{"compound": "CdPbBr₂I₂", "space_group": "No. 12", "system": "+1.12% [010]/[001] shear strain", "method": "LDA", "remark": "without LO-TO splitting", "highest phonon wavenumber at q = 0 (without LO–TO splitting) [cm^-1]": 142}
{"compound": "CuGdO₂", "space_group": "No. 194", "system": "biaxial ε∥ = -1%, (0001) plane", "method": "rigid-ion Morse (force field)", "remark": "doubtful: it relaxed to a cell whose proportions differ from the given one's by over 8%; without LO-TO splitting", "highest phonon wavenumber at q = 0 (without LO–TO splitting) [cm^-1]": 781}